{"formula": "orthorhombic VW (100)", "sg": "Cmmm", "case": "slab thickness = 4.6 Å", "xc": "HSE06", "computed energy gap [eV]": 0.0}
{"formula": "W2S3Te", "case": "Se substituting for S (site 2 of 3) in a sheet, 16.7% Se", "xc": "PBEsol", "remark": "doubtful", "EA [eV]": 4.3}
{"formula": "cubic VCrMnGe (110)", "sg": "F-43m", "case": "slab thickness = 8.1 Å", "xc": "r2SCAN", "remark": "doubtful", "electron work function [eV]": 4.6}
{"formula": "orthorhombic ZrNb2C3 (010)", "sg": "Immm", "case": "slab thickness = 4.5 Å", "xc": "r2SCAN", "surface energy [J/m2]": 1.7}
{"formula": "rhombohedral Sc2SnN (11-20)", "sg": "R-3m", "case": "slab thickness = 9.8 Å", "xc": "optB88-vdW", "remark": "doubtful: it includes the strain energy of another functional's geometry", "surface energy [J/m2]": 1.5}
{"formula": "triclinic ordered AlAs0.625Sb0.375", "sg": "P1", "case": "germanium-on-antimony substitution (site 3 of 3), sublattice concentration 1/6", "xc": "WC", "remark": "doubtful: it includes the strain energy of another functional's geometry", "substitution energy E_sub [eV]": 0.8}
{"formula": "tetragonal MgPd8", "sg": "I4/mmm", "xc": "SCAN+rVV10", "N(E) within ~0.2 eV of EF [states/eV per atom]": 1.157}
{"formula": "monoclinic Cd4OSe2S", "sg": "Pc", "xc": "SevenNet-l3i5+D3(BJ) (machine-learned potential)", "ΔEf [eV/atom]": -0.7}